DFT results

We ran PBE on Pt3Te2Se2S2 (P1) (remark: doubtful: it includes the strain energy of another functional's geometry) and found that its mixing energy relative to Pt3Se4S2 and Pt3Te4S2 in the R3 structure is 7.266 meV atom⁻¹.